[rev-vdW-DF2] O adsorbed on Al-terminated NiAl(100), least strongly bound atom of the O adlayer (4.5 nm⁻², 3 per cell), lowest-energy site, other adatoms remaining on the surface (remark: the layer reconstructs the surface, and other reconstructions may be lower): frozen-host frequency of the lowest-lying of the three vibrational modes of the oxygen atom = 372 cm^-1, O local vibrational mode (LVM) frequency, middle of three, host frozen = 449 cm^-1, frequency ν of the stiffest of the three localized O modes with the host held fixed = 485 cm^-1
[rev-vdW-DF2] subsurface O interstitial in tetragonal MoSi2(110), Mo/Si-terminated, O coverage 9.3 atoms/nm² (5 per cell), most weakly bound atom at its most stable site 2.15–4.3 Å below the surface, the rest staying adsorbed: frozen-host frequency of the lowest-lying of the three vibrational modes of the oxygen atom = 284 cm^-1, O local vibrational mode (LVM) frequency, middle of three, host frozen = 375 cm^-1, frequency ν of the stiffest of the three localized O modes with the host held fixed = 644 cm^-1
[rev-vdW-DF2] saddle point for O migration into the Rh(100) surface, O areal density 1.7 nm⁻², path endpoints: lowest-energy subsurface sites ≤ 2.15 Å and 2.15–4.3 Å deep (remark: the saddle leads to a state with a displaced host atom): smaller of the two oxygen normal-mode frequencies transverse to the reaction path with the host immobilized = 338 cm^-1, higher of the two O vibrational frequencies perpendicular to the path (host atoms fixed) = 363 cm^-1
[DFT (r2SCAN)] additional O atom in a-TiB2, individual cell, minimum-energy site, local environment: Ti at 1.92, 1.96, 1.99, 2.12 Å (remark: a learned potential made the glass): O vib. freq. (lowest of 3, fixed host) = 261 cm^-1, vibrational wavenumber of O in the frozen host (intermediate of three modes) = 411 cm^-1, frequency of the highest of three localized O vibrations with the host held fixed = 665 cm^-1
[rev-vdW-DF2] interstitial O atom in the subsurface layers of the Si/Ti-terminated Ti5Si3(0001) slab, 10.4 O/nm² adlayer (5 per cell), weakest-bound atom placed in its most stable position at most 2.15 Å beneath the surface, all others adsorbed: frozen-host frequency of the lowest-lying of the three vibrational modes of the oxygen atom = 382 cm^-1, O local vibrational mode (LVM) frequency, middle of three, host frozen = 414 cm^-1, frequency ν of the stiffest of the three localized O modes with the host held fixed = 453 cm^-1